First-principles data

Calculations on butanethiol adsorbed on α-cristobalite SiO2(101) with 4.9 single silanols per nm² (1.63 nm² cell) with transition-state theory on rev-vdW-DF2//r²SCAN+rVV10 (remark: not checked against measurements) yield an activation energy for molecular desorption from the Arrhenius equation at 250 °C of 0.53 eV, a base-10 logarithm of the rate constant for desorption of the intact molecule in s⁻¹ at 150 °C of 11.1 and a base-10 logarithm of the rate constant for desorption of the intact molecule in s⁻¹ at 250 °C of 12.3.